Simulation summary

Crystal & Symmetry & Method & Remark & Formation energy [eV/atom] \\
\hline
MgZnTe2 & P3m1 & PET-OMat-S (machine-learned potential) & - & -0.7 \\
AuMg₆Sb & Amm2 & r2SCAN+SOC & doubtful: it includes the strain energy of another functional's geometry & -0.2 \\